Computed values

According to DFT (r2SCAN), CaTe2 in #140 has a G_Hill of 22.33 GPa, a polycrystalline Young's modulus (Hill) of 56.22 GPa, a single-crystal elastic constant C11 of 66.16 GPa, a single-crystal elastic constant C12 of 49.74 GPa and a single-crystal elastic constant C13 of 16.05 GPa.
According to MACE-MPA-0 (machine-learned potential), ScFe4Au in #216 has a G_Hill of 72.74 GPa, a polycrystalline Young's modulus (Hill) of 187.7 GPa, a single-crystal elastic constant C11 of 235.9 GPa, a single-crystal elastic constant C12 of 105.9 GPa, a single-crystal elastic constant C44 of 78.43 GPa and an isotropic Poisson ratio (VRH) of 0.290.